- zinc-blende indium phosphide in F-43m, No. 216, In vacancy (VIn), charge -1, spin 1, about C2v symmetry, nucleus: P with 4 In at 2.56 to 2.57 Å, 4.08 Å from the atom with the most spin, mean of 2 alike: PBEsol on HSE06 geometries (remark: a lower, rearranged state exists; the ground state is unsure; the isotropic part lacks core polarization; in a test radical the isotropic part was over 25% off the all-electron value) isotropic ³¹P hyperfine coupling a 13.8 MHz, axial ³¹P hyperfine coupling b (A∥ = a + 2b) 8.65 MHz
- Ge–Si bond cleavage in Ge(SiH3)(OH)2-SiH3 (a cluster model of SiGe) by aqueous F⁻ in the presence of NH4⁺, extra explicit H2O: 3, etchant: 1 mol/L, preassociated, mechanism: associative: ωB97M-V/C-PCM//B3LYP-D4 (remark: this method missed its lab check) Gibbs energy of the product complex relative to the separated reactants (25 °C) -7.1 kJ/mol
- the aqueous equilibrium C10H18N2O8²⁺ ⇌ C10H17N2O8⁺ + H⁺, ligand, in any protonation state: ethylenediaminetetraacetate: ωB97M-V/C-PCM//B3LYP-D4 with no outer waters and a literature proton hydration energy (remark: the same calculation in ωB97M-V/SMD missed its lab check) pKa at 25 °C -6.7
- (2×1)-reconstructed Si0.5Ge0.5(100) with each dimer atom capped by a single H, N atom (in N2, which has no bond to the surface; bonded to N; one of 2 alike) of reacted N2O (split into N2 (with no bond to the surface) and O (on Si)), adsorbed at a surface density of 0.82 × 10¹⁴ per cm²: HSE06 ΔSCF on r2SCAN+rVV10 geometries (remark: not checked against measurements; one random arrangement of the alloy; other products may be lower; less sure, as electrons probably drifted into a level that the hole pulls down; a charge-transfer final state, so the main line may lie higher) core-level N 1s binding-energy shift (relative to N bonded to N in gaseous N2O) -2.45 eV